Calculated properties

Σ13 (431)[-111] symmetric tilt grain boundary in L12 Al3Sc
functional: RPBE
remark: not checked against measurements
work of separation: 1.77 J/m²

(0001)-oriented α-Al2O3 with its surface hydroxylated to 15.3 bridging OH per nm², Al atom (in C2H6Al; bonded to 2 C, and to 2 O of the surface) of the adsorbed product of the step O-H* + AlMe3 → O-AlMe2* + CH4, 0.73 nm⁻² coverage
functional: HSE06 ΔSCF on r2SCAN+rVV10 geometries
remark: not checked against measurements; the product may have lower forms
core-level Al 2p3/2 binding-energy shift (relative to Al bonded to 3 C in gaseous AlMe3): -2.52 eV

reaction C6H6* → cyclo[CCHCHCHCHCH]* + H* on Si-terminated C54-TiSi2(111) precovered with 18.4 Si per nm², surface cell area 1.36 nm²
functional: RPBE//rev-vdW-DF2
remark: the surface itself rearranges; the layer rearranges into a lower form than its reference; an adsorbed state may be short-lived; the layer is metastable; only an estimate, as no saddle converged; the reactant is unbound in this method, so this means little
activation barrier from the adsorbed reactant: 0.30 eV

NiAl (Pm-3m), interstitial F
functional: LAK + defect scattering theory
remark: not checked against measurements
residual resistivity in the dilute limit: 9.01 μΩ cm per at.%

gas-phase EI fragmentation WCl3 + e⁻ → [WCl2]⁺ + Cl + 2e⁻
functional: B2GP-PLYP-D3(BJ)//ωB97X-D3(BJ)
remark: not checked against measurements
thermochemical threshold energy at 0 K: 12.41 eV

AlMe2(OiPr) adsorbed on bare Mo(110), coverage 0.89 per nm², reacted: split into AlC4H10O (on Mo) and CH3 (on Mo), 1 Al-C bond opened
functional: r2SCAN+rVV10
remark: this method missed its lab check; counts from the monomer, though the vapour can be largely dimers; other products may be lower
reactive adsorption energy from the gas (negative if exothermic): -3.39 eV

ion-pair process e⁻ + IrCl3(NH2) → [IrCl3]⁻ + [NH2]⁺ + e⁻ (gas phase)
functional: CCSD(T)//ωB97X-D3(BJ)
remark: not checked against measurements; a ground state's spin is unsure
thermochemical threshold energy at 0 K: 10.32 eV

beta-Ga2O3 (C2/m), C on O's site next to Si on Ga's site, in its lowest form at each charge
functional: HSE06
remark: the supercell may bias an open shell's anisotropy; not checked against measurements
lowest principal value of the elastic dipole (positive if it expands the crystal) (charge 0): -4.7 eV
middle principal value of the elastic dipole (positive if it expands the crystal) (charge 0): 0.3 eV
highest principal value of the elastic dipole (positive if it expands the crystal) (charge 0): 3.7 eV

interstitial O in amorphous In-Ga-Zn oxide (In:Ga:Zn = 1:4:1), at a site where it rests at charge 0 as a peroxide ion, with O bonded to Ga at 2.06 Å, In at 2.26 Å, Zn at 2.29 Å, and O bonded to Ga at 1.97 Å, In at 2.17 Å
functional: HISS
remark: a learned potential made the glass; not checked against measurements, and a related check on crystals missed; one site in one model
transition level below conduction band (0/-2): 1.61 eV
transition level above valence band (0/-2): 2.57 eV

NiSi (Pnma), free-standing 1.84 nm thick (010) film, 11 atomic layers, with 3.5 N atoms/nm² adsorbed in an ordered layer on the top face
functional: r2SCAN
density of states at the Fermi level (per atom of the conductor): 0.282 states/(eV atom)

the reaction SiH3OC(CH3)(CHC(CH3)(O))* → SiH2OC(CH3)(CHC(CH3)(O))* + H* on Rh(211)
functional: harmonic transition-state theory on rev-vdW-DF2
remark: this method missed its lab check on barriers; it probably has a faster way to split; the saddle is mainly another motion than the bond's breaking
log10 of the backward rate constant in s⁻¹ (300 °C, per site at unit coverages): -5.6
log10 of the reaction probability per collision from the gas (300 °C): 0.0

β-Si3N4 (No. 176), C(i) defect, overall spin moment 1 μB when the defect charge is -3, 0 μB when it is -4, metastable arrangement when it is -3
functional: HSE06 + one-dimensional multiphonon theory
remark: one charge is never the lowest (negative U); the same atoms are lower as another defect; an unsure charge correction; the repulsion is overstated; such values missed their lab check badly, and real capture can be far faster
direct multiphonon capture cross-section at 300 K (electron capture at charge -3): 3.6e-23 cm²
direct multiphonon capture cross-section at 450 K (electron capture at charge -3): 3.3e-22 cm²
direct multiphonon capture coefficient at 300 K (electron capture at charge -3): 5e-16 cm³/s
activation energy of the capture cross-section near 300 K (electron capture at charge -3): 0.15 eV

amorphous InGaZnO4, In atom (bonded to 5 O; 2.52 Å from the defect) at an O vacancy holding one H (charge +1; as H on metal; the missing O was bonded to 3 In and 1 Zn; nearest metals Zn at 2.1 Å, In at 2.1 Å, In at 2.6 Å, In at 2.8 Å and Ga at 3.0 Å)
functional: r2SCAN
remark: such values missed their lab check, which had only other elements; a learned potential made the glass; the structure isn't a minimum in HSE06
quadrupole coupling C_Q of ¹¹⁵In: -316 MHz
field-gradient asymmetry η: 0.77

amorphous SiO2 with a surface OH concentration of 4.1 per nm², reaction O-H* + O-GaMe2* → (O)2GaMe* + CH4 (later ligand exchange; following O-H* + GaMe3 → O-GaMe2* + CH4; the grafted Ga is bonded to one O and one OH of the surface), 1.45 nm² surface cell
functional: HSE06-D3(BJ)//r2SCAN+rVV10
remark: r2SCAN+rVV10 missed its lab check on barriers; one patch of a glass that a learned potential made
activation barrier: 1.29 eV
reverse barrier (from the adsorbed products): 1.48 eV

tungstenite (WS2) (No. 194), Re(W) defect
functional: HSE06
remark: spin-orbit coupling matters here, and is left out; less sure for a partly filled d or f shell
transition level above valence band (+1/0): 1.03 eV
transition level below conduction band (+1/0): 0.56 eV
transition level above valence band (0/-1): 1.42 eV
transition level below conduction band (0/-1): 0.17 eV

gas-phase reaction Ti(OMe)4 → TiH(OMe)3 + HCHO
functional: ωB97M(2)//PBE0-D3(BJ)
remark: not checked against measurements
reaction enthalpy at 298 K: 230.1 kJ/mol

gaseous SrF, name: strontium monofluoride
functional: ωB97M-V//ωB97X-D3(BJ)
Sr 5s share of the extra electron's orbital in the relaxed anion: 86 %
share of the extra electron's orbital in the relaxed anion that lies outside the free atoms' occupied shells: 13 %
root-mean-square radius of the extra electron's orbital in the relaxed anion: 3.1 Å

pair of neutral Si and Ir atoms in vacuum, classical trajectories on the repulsive branch of the lowest potential curve found, at the stated c.m. energy
functional: scalar-relativistic Hartree-Fock
remark: not checked against measurements
momentum-transfer cross section (at 100 eV): 3.93 Å²
momentum-transfer cross section (at 300 eV): 2.46 Å²
momentum-transfer cross section (at 1000 eV): 1.29 Å²
momentum-transfer cross section (at 3000 eV): 0.657 Å²

hydroxylated bixbyite In2O3(111) surface with 3.4 bridging OH/nm², band of the O-H stretch of OH bonded to two In (one mode per cell) at the reacting site before the step O-H* + MoO2Cl2 → O-MoO2Cl* + HCl, cell area 1.8 nm²
functional: r2SCAN+rVV10
remark: not checked against measurements
infrared intensity (per cell, field normal to the surface): 11 km/mol

gas-phase dissociation MePO3H2 → PO(OH)2 + CH3, parent molecule: methylphosphonic acid
functional: r2SCAN-D4//ωB97X-D3(BJ)
remark: not checked against measurements
bond dissociation energy at 0 K: 3.61 eV

OH-terminated amorphous HfO2 (6.7 OH nm⁻²), reaction O-H* + Si(nPr)(OMe)3 → O-Si(nPr)(OMe)2* + MeOH (Si(nPr)(OMe)3 = trimethoxy(propyl)silane), 1.19 nm² supercell
functional: HSE06-D3(BJ)//r2SCAN+rVV10
remark: not checked against measurements; one patch of a glass that a learned potential made; other bonds change too
reaction energy (from the separated reactants to the adsorbed products): -1.73 eV
reaction energy (from the separated reactants to the separated products): -0.94 eV
desorption energy of the gaseous product: 0.79 eV

F/InP(110) with 16.3 F atoms nm⁻² adsorbed on the originally clean surface, removal of one surface atom as PF3(g), 1.47 nm² surface cell
functional: RPBE//r2SCAN+rVV10
remark: not checked against measurements; a rebuilt layer, which a real surface needn't reach; an upper bound
removal energy (at the easiest site found, with any ligands taken from the surface): -0.42 eV

zinc blende SiGe, Zn(i) defect, atomically ordered alloy, minimum-energy site along the migration pathway
functional: HSE06
remark: not checked against measurements
relaxation volume (charge 0): 13.9 Å³

short-circuited WN(0001)/ZrO2(111)/WN(0001) capacitor with a polar Pca2_1 film and W-terminated electrodes, thickness 6 cation planes, NiAs-structured WN strained in plane to the ferroelectric, atomically sharp interfaces, monodomain, polarization with respect to the cubic fluorite phase
functional: r2SCAN+rVV10
remark: the same calculation in HSE06 missed its lab check
electron barrier (interface that the polarization points away from): 1.20 eV
electron barrier (interface that the polarization points toward): 1.81 eV
hole barrier (interface that the polarization points away from): 3.17 eV
hole barrier (interface that the polarization points toward): 2.56 eV

perovskite LaScO3, (001) film at -3% biaxial strain, space group P21/m, pseudocubic axes a ≤ b
functional: PBEsol
remark: the same calculation in r2SCAN+rVV10 missed its lab check; r2SCAN+rVV10 missed a lab check of how strain shifts anatase's soft mode
soft-mode frequency along a: 172 cm-1
soft-mode frequency along b: 142 cm-1
soft-mode frequency along c: 98 cm-1
soft-mode share of the ionic permittivity along a: 0.11
soft-mode share of the ionic permittivity along b: 0.46
soft-mode share of the ionic permittivity along c: 0.11

interstitial Al in amorphous Ta39Al14N47, optimized from starting points in the largest free-volume pockets, avg. over sites
functional: RPBE on r2SCAN geometries
remark: the same calculation in r2SCAN missed its lab check; a learned potential made the glass; single hops understate the barrier to diffusion
barrier of the easiest single hop: 1.17 eV
solution energy at the easiest hop's saddle (against bulk Al): 2.09 eV

amorphous indium zinc oxide with an atomic In:Zn ratio of 1:1, O atom (bonded to 1 In and 3 Zn; 3.29 Å from the defect) at interstitial H (charge +1; as a hydroxyl; nearest metals Zn at 2.2 Å, Zn at 2.3 Å, In at 2.4 Å, Zn at 2.8 Å and In at 2.9 Å)
functional: r2SCAN
remark: not checked against measurements; a learned potential made the glass; without the cell's charged background, about 0.2 eV higher per unit of positive charge; with the core hole its sign may differ
initial-state O 1s binding-energy shift (relative to its element's mean in the defect-free film): 0.22 eV
initial-state O 1s binding-energy shift (relative to the same atom without the defect): 0.28 eV

tetragonal SrTiO3 (No. 140), Cu(Ti) defect, charge -2, spin 1/2, about C1 symmetry, nucleus: O with 1 Ti at 1.82 Å, 1 Cu at 2.06 Å and 4 Sr at 2.56 to 2.91 Å, 2.06 Å from the atom with the most spin
functional: PBEsol on HSE06 geometries
remark: some of the distortion may be the host's own
isotropic ¹⁷O hyperfine coupling a: -21.5 MHz
axial ¹⁷O hyperfine coupling b (A∥ = a + 2b): -7.80 MHz
quadrupole coupling eQVzz/h of ¹⁷O: -1.46 MHz
net spin on the atom (in its Voronoi cell): 0.045 electrons

p(2×2)-reconstructed clean Si(100) with buckled dimers, one impact of a neutral 5 eV F atom, incidence ⊥ surface, top-layer Si 1.79 Å off the incident axis, another Si 0.84 Å off it at depth 1.4 Å, slab T = 0 K, depth from the top host atom (+ below, − above)
functional: r2SCAN molecular dynamics
remark: the total energy wasn't well conserved; one trajectory, not a mean
kinetic energy of the slab (at 1.2 fs): 0.00 eV
kinetic energy of the slab (at 9.1 fs): 0.01 eV
kinetic energy of the slab (at 16.6 fs): 0.06 eV
kinetic energy of the slab (at 23.6 fs): 0.17 eV
kinetic energy of the slab (at 30.6 fs): 0.13 eV
kinetic energy of the slab (at 32.9 fs): 0.34 eV

(01-12) face of α-AlF3 after addition of one AlF3 formula unit, reaction Al(C2H5)2* + F* → AlF(C2H5)2(g) at the added Al atom (originally bonded to 5 F), 1.92 nm² surface cell
functional: HSE06-D3(BJ)//r2SCAN+rVV10
remark: not checked against measurements; a state may be metastable
desorption energy of the etch product: 2.85 eV

a regular O atom near the interface of amorphous Al2O3 on amorphous InGaZn4O7, 6.7 Å into the amorphous InGaZn4O7 from interface 2, total charge +1, reaction: O-H → H on another O, sought towards the channel's middle
functional: r2SCAN + harmonic transition-state theory
remark: one path at one site in one model; the products have a lower arrangement; only H's modes are counted; no tunnelling; not checked against measurements
kinetic isotope effect on the reverse rate, hydrogen over deuterium (at 125 °C): 3.7
kinetic isotope effect on the reverse rate, hydrogen over deuterium (at 400 °C): 2.4

C5H9NO2 in aqueous solution, singlet, protonated at amine N; ligand, in any protonation state: L-prolinate
functional: ωB97M-V/SMD//B3LYP-D4 with 12 explicit outer waters
mean total intrinsic atomic orbital charge on the outer waters: -0.17 e